[DFT-HSE06] beta-Si3N4 (space group P63/m), Ir_i defect, net spin 1 μB at charge -2 and 0 μB at charge -3, in a metastable form at charge -2 (remark: one charge is never the lowest (negative U)): configuration coordinate displacement ΔQ for the -2/-3 transition = 3.33 amu^½ Å, largest atom displacement on changing charge state, -2/-3 = 0.27 Å
[DFT-HSE06] missing O atom near the interface of amorphous Al2O3 with amorphous InGa3Zn2O8, 1.9 Å into the amorphous Al2O3 from interface 2, at a site bonded to 2 Al (remark: one site in one model; one charge is only metastable; not converged with the cell's size; a lower structure may be missing; this method missed its lab check; includes rebonding): configuration coordinate displacement ΔQ for the +2/0 transition = 21.6 amu^½ Å
[DD-r²SCAN] o-HfO2 (space group Pca21), Va_O defect, on the O site with 4 Hf neighbours at a mean 2.18 Å, net spin 0 μB at charge 0 and 1 μB at charge -1: configuration coordinate displacement ΔQ for the 0/-1 transition = 2.68 amu^½ Å, largest atom displacement on changing charge state, 0/-1 = 0.14 Å
[DFT-HSE06] cubic diamond (C), Va_C defect, net spin 0 μB at charge 0 and 1 μB at charge -1, in a metastable form at charge -1 (remark: the spin is unsure; may be a broken-symmetry spin state): configuration coordinate displacement ΔQ for the 0/-1 transition = 0.38 amu^½ Å, largest atom displacement on changing charge state, 0/-1 = 0.04 Å
[DFT-r2SCAN] wurtzite AlN (space group P63mc), Ge on N's site, net spin 0 μB at charge +5 and 1 μB at charge +4 (remark: one charge is never the lowest (negative U); an unsure charge correction): configuration coordinate displacement ΔQ for the +5/+4 transition = 8.80 amu^½ Å, largest atom displacement on changing charge state, +5/+4 = 0.86 Å
[DFT-HSE06] ZB GaAs, Ti_Ga defect, net spin 1 μB at charge 0 and 2 μB at charge -1: configuration coordinate displacement ΔQ for the 0/-1 transition = 1.28 amu^½ Å, largest atom displacement on changing charge state, 0/-1 = 0.04 Å
[DFT-HSE06] diamond cubic Si (space group Fd-3m), Se on Si's site, net spin 0 μB at charge +2 and 1 μB at charge +1: configuration coordinate displacement ΔQ for the +2/+1 transition = 0.42 amu^½ Å, largest atom displacement on changing charge state, +2/+1 = 0.02 Å
[DFT-HSE06] O vacancy near an interface of the HfO2/SiO2/Si(001) stack, 1.6 Å into the amorphous HfO2 from interface 2, the first interface of SiO2 with HfO2, at a site bonded to 3 Hf (remark: one site in one model; one charge is only metastable; the glass itself may hold the carrier; the defect moves or rebonds away from this site; a lower structure may be missing; this method missed its lab check; includes rebonding): configuration coordinate displacement ΔQ for the +2/+1 transition = 7.0 amu^½ Å
[DFT-HSE06] monoclinic ZrO2 (space group P21/c), Re on Zr's site, net spin 3 μB at charge 0 and 2 μB at charge -1: configuration coordinate displacement ΔQ for the 0/-1 transition = 1.31 amu^½ Å, largest atom displacement on changing charge state, 0/-1 = 0.14 Å
[DFT-HSE06] V_O near the interface of SiO2 on Si0.75Ge0.25(110), Si0.75Ge0.25 lattice-matched in plane to Si, 4.7 Å into the amorphous SiO2 from interface 2, at a site bonded to 2 Si (remark: one site in one model; one charge is only metastable; this method missed its lab check; includes rebonding): configuration coordinate displacement ΔQ for the +1/0 transition = 18.9 amu^½ Å
[DFT-HSE06] alpha-quartz SiO2, Pt_i defect, net spin 1 μB at charge -1 and 0 μB at charge -2, in a metastable form at charge -1 (remark: one charge is never the lowest (negative U)): configuration coordinate displacement ΔQ for the -1/-2 transition = 5.32 amu^½ Å, largest atom displacement on changing charge state, -1/-2 = 0.44 Å
[DFT-r2SCAN] sapphire (Al2O3), Rh_Al defect, net spin 2 μB at charge +2 and 1 μB at charge +1: configuration coordinate displacement ΔQ for the +2/+1 transition = 0.84 amu^½ Å, largest atom displacement on changing charge state, +2/+1 = 0.09 Å
[DFT-HSE06] an O vacancy near the interface of amorphous HfO2 on amorphous In3GaZn2O8, 5.0 Å into the amorphous In3GaZn2O8 from interface 1, at a site bonded to 3 Ga + 1 Zn (remark: one site in one model; one charge is only metastable; the glass itself may hold the carrier; the defect moves or rebonds away from this site; a lower structure may be missing; this method missed its lab check; includes rebonding): configuration coordinate displacement ΔQ for the +2/0 transition = 10.4 amu^½ Å
[HISS] 4H-SiC, Ag_Si defect, on the hexagonal site of Si, net spin 2 μB at charge -1 and 1 μB at charge -2 (remark: the spin is unsure): configuration coordinate displacement ΔQ for the -1/-2 transition = 0.81 amu^½ Å, largest atom displacement on changing charge state, -1/-2 = 0.05 Å
[DFT-HSE06] extra hydrogen atom in an interstitial position near the (001) Si/SiO2 boundary (atomistic model 3), 5.6 Å into the amorphous SiO2 from interface 1, bonded to 1 O at charge +1, bonded to 1 Si at charge -1 (remark: one site in one model; its depth differs with its charge; this method missed its lab check; includes rebonding): configuration coordinate displacement ΔQ for the +1/-1 transition = 8.0 amu^½ Å
[DFT-HSE06] N vacancy close to the Si3N4/GaN interface for the two polar orientations of GaN, 3.7 Å into the amorphous Si3N4 from interface 1, the Ga face, (0001), of GaN against Si3N4, at a site bonded to 3 Si (remark: one site in one model; the defect moves or rebonds away from this site; includes a wider rearrangement of the stack; this method missed its lab check; includes rebonding): configuration coordinate displacement ΔQ for the +1/-1 transition = 14.5 amu^½ Å
[DFT-HSE06] zinc-blende Si0.5Ge0.5 (space group F-43m), Ge_i defect, an ordered alloy, net spin 1 μB at charge +1 and 0 μB at charge 0, in a metastable form at charge +1 (remark: one charge is never the lowest (negative U); the same atoms are lower as another defect): configuration coordinate displacement ΔQ for the +1/0 transition = 4.99 amu^½ Å, largest atom displacement on changing charge state, +1/0 = 0.65 Å
[DFT-HSE06] near-interfacial H_i defect in the Al2O3-on-4H-SiC(0001) structure, 4.9 Å into the amorphous Al2O3 from interface 1, the Si face, (0001), of 4H-SiC against Al2O3, bonded to 1 O at charge +1, bonded to 2 Al at charge -1 (remark: one site in one model; one charge is only metastable; this method missed its lab check; includes rebonding): configuration coordinate displacement ΔQ for the +1/0 transition = 3.2 amu^½ Å
[DFT-r2SCAN] hexagonal GaN, Sr_Ga defect, net spin 1 μB at charge 0 and 0 μB at charge -1: configuration coordinate displacement ΔQ for the 0/-1 transition = 2.10 amu^½ Å, largest atom displacement on changing charge state, 0/-1 = 0.15 Å
[DFT-HSE06] β-Ga2O3 (space group C2/m), Cr_Ga defect, on the Ga site with 6 O neighbours at a mean 2.00 Å, net spin 1 μB at charge +2 and 2 μB at charge +1, in a metastable form at charge +2 (remark: may be a broken-symmetry spin state): configuration coordinate displacement ΔQ for the +2/+1 transition = 2.45 amu^½ Å, largest atom displacement on changing charge state, +2/+1 = 0.25 Å
[DFT-HSE06] H_i point defect near the interface of a-Al2O3 on a-InGaZnO4, 6.5 Å into the amorphous InGaZnO4 from interface 2, bonded to 1 O at charge +1, bonded to 2 Zn at charge -1 (remark: one site in one model; one charge is only metastable; the glass itself may hold the carrier; this method missed its lab check; includes rebonding): configuration coordinate displacement ΔQ for the +1/-1 transition = 19.9 amu^½ Å
[DFT-HSE06] interstitial H near the HfO2/Si(001) interface, 7.9 Å into the Si from interface 2, the lower (001) face of Si against HfO2, bonded to 2 Si at charge +1, bonded to 1 Si at charge -1 (remark: one site in one model; its depth differs with its charge; this method missed its lab check; includes rebonding): configuration coordinate displacement ΔQ for the +1/-1 transition = 8.2 amu^½ Å
[HISS] bixbyite In2O3, Bi_In defect, on the In site with 6 O neighbours at a mean 2.19 Å, net spin 1 μB at charge +1 and 0 μB at charge 0: configuration coordinate displacement ΔQ for the +1/0 transition = 1.51 amu^½ Å, largest atom displacement on changing charge state, +1/0 = 0.12 Å
[DD-r²SCAN] InGaZnO4 (space group P2/m), interstitial N, with its cations ordered, net spin 0 μB at charge +5 and 1 μB at charge +4 (remark: one charge is never the lowest (negative U); an unsure charge correction): configuration coordinate displacement ΔQ for the +5/+4 transition = 3.93 amu^½ Å, largest atom displacement on changing charge state, +5/+4 = 0.22 Å
[DFT-HSE06] missing O atom near the interface of amorphous Al2O3 with amorphous InGaZn4O7, 3.0 Å into the amorphous Al2O3 from interface 2, at a site bonded to 3 Al (remark: one site in one model; one charge is only metastable; includes a wider rearrangement of the stack; not converged with the cell's size; a lower structure may be missing; this method missed its lab check; includes rebonding): configuration coordinate displacement ΔQ for the +2/0 transition = 17.9 amu^½ Å
[HSE06+D3(BJ)] an O dangling bond (backed by two Hf) near the interface of amorphous HfO2 on monolayer MoS2, 1.2 Å into the amorphous HfO2 from interface 1 (remark: one site in one model; a metastable level; the glass itself may hold the carrier; this method missed its lab check; includes rebonding): configuration coordinate displacement ΔQ for the +1/0 transition = 9.7 amu^½ Å
[DFT-HSE06] missing O atom near the interface of amorphous ZrO2 with amorphous Al2O3, 1.1 Å into the amorphous Al2O3 from interface 2, at a site bonded to 2 Al + 1 Zr (remark: one site in one model; a lower structure may be missing; this method missed its lab check; includes rebonding): configuration coordinate displacement ΔQ for the +2/0 transition = 8.9 amu^½ Å
[DFT-r2SCAN] HfSiO4 (space group I41/amd), Al on Si's site, net spin 1 μB at charge 0 and 0 μB at charge -1 (remark: the same atoms are lower as another defect): configuration coordinate displacement ΔQ for the 0/-1 transition = 1.05 amu^½ Å, largest atom displacement on changing charge state, 0/-1 = 0.03 Å
[HSE06+D3(BJ)] an O vacancy near the interface of amorphous SiO2 on monolayer MoS2, 2.7 Å into the amorphous SiO2 from interface 1, at a site bonded to 2 Si (remark: one site in one model; not converged with the cell's size; this method missed its lab check; includes rebonding): configuration coordinate displacement ΔQ for the +2/0 transition = 33.2 amu^½ Å
[DFT-HSE06] oxygen vacancy (V_O) in the vicinity of the Al2O3/Ge(001) interface, 3.5 Å into the amorphous Al2O3 from interface 1, the upper (001) face of Ge against Al2O3, at a site bonded to 3 Al (remark: one site in one model; one charge is only metastable; includes a wider rearrangement of the stack; not converged with the cell's size; a lower structure may be missing; this method missed its lab check; includes rebonding): configuration coordinate displacement ΔQ for the +2/+1 transition = 21.7 amu^½ Å
[HISS] Si2N2O (space group Cmc21), Va_Si defect, net spin 1 μB at charge -1 and 0 μB at charge -2, in a metastable form at charge -1 (remark: one charge is never the lowest (negative U)): configuration coordinate displacement ΔQ for the -1/-2 transition = 1.44 amu^½ Å, largest atom displacement on changing charge state, -1/-2 = 0.13 Å